DFT results

- WMoTe4, two-dimensional (2D) nanosheet, uniaxial strain of -0.75% in the sheet plane, transverse to the shortest primitive vector: DFT (PBEsol) electron affinity χ 3.6 eV
- Mo2Se3Te, sheet: DFT (PBEsol) (remark: doubtful) electron affinity χ 4.1 eV
- ScSbSe2Te, sheet, +0.5% biaxial strain in its plane: DFT (PBE) (remark: doubtful) electron affinity χ 4.9 eV
- MoSTe, two-dimensional (2D) nanosheet, ε_biax = +3% in plane: DFT (PBE) (remark: doubtful) electron affinity χ 3.8 eV
- HfTiS6, two-dimensional (2D) nanosheet: DFT (PBEsol) (remark: doubtful) electron affinity χ 5.2 eV
- CdI2, two-dimensional (2D) nanosheet, ε_biax = +2% in plane: DFT (r2SCAN) electron affinity χ 3.8 eV
- Cs2O, two-dimensional (2D) nanosheet: DFT (r2SCAN) electron affinity χ 0.8 eV
- AlS, sheet: LAK electron affinity χ 3.3 eV